{"compound": "HfPb2GeO8", "space_group": "Cmm2, no. 35", "method": "revTPSS", "remark": "doubtful: it includes the strain energy of another functional's geometry", "E_form [eV per atom]": -1.69}
{"compound": "T-YNbO4", "method": "TPSS", "remark": "doubtful: it includes the strain energy of another functional's geometry", "E_form [eV per atom]": -3.09}
{"compound": "TiTa2Ru", "space_group": "I4/mmm, no. 139", "method": "DFT (PBEsol)", "E_form [eV per atom]": -0.32}
{"compound": "Cs2AgCl", "space_group": "R3m, no. 160", "method": "WC", "remark": "doubtful: it includes the strain energy of another functional's geometry", "E_form [eV per atom]": -0.85}